Simulation summary

According to r2SCAN, a substitutional nitrogen impurity (N_O) in an amorphous oxide of In and Zn in the atomic ratio 1:3 (O site originally coordinated by three Zn (1.96, 1.96, 1.99 Å) and one In (2.18 Å), E<sub>F</sub> at the CBM, referenced to ½N<sub>2</sub> and ½O<sub>2</sub>) (remark: a learned potential made the glass; not checked against measurements, and a related check on crystals missed; one site in one model; may include the glass's own relaxation; in a larger cell the conduction band may take its electrons) has an energy of formation for charge state +1 of 5.38 eV and an energy of formation for charge state -1 of 4.56 eV.
According to HSE06 (partly with r²SCAN force constants) + T-matrix and Boltzmann transport, Zr<sub>Hf</sub> in monoclinic HfO<sub>2</sub> (P2<sub>1</sub>/c) (neutral, defect concentration 1 × 10²⁰ cm⁻³) (remark: the same calculation in r2SCAN missed its lab check; the host's anharmonic force constants fit less well than usual) has an average phonon-defect relaxation rate 1/τ at 1.5 THz, mass mismatch only of 0.26 ns⁻¹, an average phonon-defect relaxation rate 1/τ at 2 THz, mass mismatch only of 0.88 ns⁻¹, an average phonon-defect relaxation rate 1/τ at 3 THz, mass mismatch only of 6.2 ns⁻¹, an average phonon-defect relaxation rate 1/τ at 4 THz, mass mismatch only of 25 ns⁻¹, an average phonon-defect relaxation rate 1/τ at 6 THz, mass mismatch only of 37 ns⁻¹ and an average phonon-defect relaxation rate 1/τ at 8 THz, mass mismatch only of 48 ns⁻¹.